Formula & Symmetry & Case & Theory & Remark & Result \\
\hline
WSnS$_{4}$ (tungsten tin sulfide) & P-3m1 & substitutional Cl on the S site (Cl$_{S}$) (site 3 of 4), 1 out of 24 & r²SCAN+D3(BJ) & - & calculated electronic gap between occupied and empty levels 0.000 eV \\
TaAs2 & C2/m & neutral As vacancy (8-fold site), 36-atom cell & HSE06 & - & calculated electronic gap between occupied and empty levels 0.000 eV \\
CuGaSiO4 & I212121 & Sb substituting for Si, 1 in 4 & sX-LDA & - & calculated electronic gap between occupied and empty levels 2.597 eV; cell spin magnetic moment 1 μB; highest spin magnetic moment among all atomic sites 0.857 μB \\
Sn$_{3}$As$_{2}$Se$_{6}$ & P-3 & substitutional Sb on the Sn site (Sb$_{Sn}$) (6-fold site), 1 out of 9 & r2SCAN & - & calculated electronic gap between occupied and empty levels 0.000 eV \\
Sc$_{2}$VAlO$_{6}$ (scandium vanadium aluminum oxide) & R3 & - & HSE06 & - & calculated electronic gap between occupied and empty levels 3.040 eV; highest spin magnetic moment among all atomic sites 1.624 μB \\
ordered InP$_{0.625}$As$_{0.25}$Sb$_{0.125}$ & Amm2 & neutral P vacancy (V$_{P}$) (site 1 of 2), 32-atom simulation cell & HSE06 & - & calculated electronic gap between occupied and empty levels 0.000 eV \\
BiSb$_{2}$GaSe$_{6}$ & - & neutral Sb vacancy (V$_{Sb}$) (5-fold site) in a sheet, 20-atom simulation cell & HSE06 & - & calculated electronic gap between occupied and empty levels 0.822 eV; cell spin magnetic moment 1 μB; highest spin magnetic moment among all atomic sites 0.317 μB \\
CuH$_{3}$NCl & I2$_{1}$3 & neutral N-on-Cl antisite (N$_{Cl}$), 48-atom simulation cell & DD-r²SCANH & - & calculated electronic gap between occupied and empty levels 3.922 eV; cell spin magnetic moment 2 μB; highest spin magnetic moment among all atomic sites 1.161 μB \\
CdGa$_{2}$SnAs$_{4}$ (cadmium gallium tin arsenide) & I-42m & substitutional Bi on the Sn site (Bi$_{Sn}$), 1 out of 5 & r2SCAN & - & calculated electronic gap between occupied and empty levels 0.000 eV \\
ordered InP$_{0.5}$Sb$_{0.5}$ & P1 & neutral In-on-Sb antisite (In$_{Sb}$) (site 1 of 2), 32-atom simulation cell & LDA & - & calculated electronic gap between occupied and empty levels 0.000 eV \\
Zr$_{2}$PdS$_{4}$ (zirconium palladium sulfide) & I4$_{1}$/amd & substitutional B on the S site (B$_{S}$), 1 out of 16 & HSE06 & doubtful: the moment doesn't fit the electron count, so bands are partly filled on this k-mesh & calculated electronic gap between occupied and empty levels 0.000 eV; cell spin magnetic moment 1.5 μB; highest spin magnetic moment among all atomic sites 0.226 μB \\
Cu$_{2}$CdGeTe$_{4}$ & I-42m & substitutional Tl on the Cd site (Tl$_{Cd}$), 1 out of 4 & PBEsol & - & calculated electronic gap between occupied and empty levels 0.000 eV \\
ordered In$_{0.25}$Al$_{0.75}$N & P2$_{1}$ & substitutional Si on the N site (Si$_{N}$) (site 1 of 4), 1 out of 16 & GW (G0W0@r²SCAN) & - & calculated electronic gap between occupied and empty levels 1.317 eV \\
Li$_{2}$In$_{2}$SiS$_{6}$ & Cc & neutral In-on-Li antisite (In$_{Li}$) (site 2 of 2), 44-atom simulation cell & MS-PBEl & - & calculated electronic gap between occupied and empty levels 1.256 eV \\
CdHgSe2 & P1 & Au substituting for Hg (site 1 of 2), 1 in 8 & optB88-vdW & - & calculated electronic gap between occupied and empty levels 0.000 eV \\
Pb$_{5}$Sn$_{2}$Se$_{6}$Te & P1 & neutral Pb vacancy (V$_{Pb}$) (site 1 of 5), 28-atom simulation cell & PBEsol & - & calculated electronic gap between occupied and empty levels 0.000 eV \\
C$_{3}$N & Cmmm & substitutional Si on the C site (Si$_{C}$) (site 2 of 2), 1 out of 24 & rVV10 & - & calculated electronic gap between occupied and empty levels 0.019 eV \\
In4PAsSb2 & P-4m2 & Sn substituting for Sb, 1 in 8 & HSE06 & - & calculated electronic gap between occupied and empty levels 0.000 eV; highest spin magnetic moment among all atomic sites 0.223 μB \\
KCuZrSe$_{3}$ (potassium copper zirconium selenide) & Cmcm & - & PBEsol & - & calculated electronic gap between occupied and empty levels 0.143 eV \\
In3AlAs2Sb2 & P1 & neutral Sb vacancy (next to 1 Al and 3 In), 32-atom cell & PBEsol+D3 & doubtful: the moment doesn't fit the electron count, so bands are partly filled on this k-mesh & calculated electronic gap between occupied and empty levels 0.000 eV \\
macedonite (lead(II) titanate) & - & substitutional Ga on the Pb site (Ga$_{Pb}$), 16.7% Ga-doped & HSE06 & - & calculated electronic gap between occupied and empty levels 1.625 eV; cell spin magnetic moment 1 μB; highest spin magnetic moment among all atomic sites 0.413 μB \\
Rh$_{6}$Bi$_{3}$Te$_{8}$Se & P1 & pair in the middle configuration & HSE06 & - & calculated electronic gap between occupied and empty levels 0.133 eV \\
GeNO2 & Pm & neutral Ge vacancy (site 1 of 2), 32-atom cell & B3LYP & - & calculated electronic gap between occupied and empty levels 2.679 eV; cell spin magnetic moment 4 μB; highest spin magnetic moment among all atomic sites 0.888 μB \\
Rb$_{2}$AgCuBr$_{4}$Cl$_{2}$ & I4/mmm & substitutional O on the Cl site (O$_{Cl}$), 1 out of 8 & r2SCAN & - & calculated electronic gap between occupied and empty levels 0.000 eV \\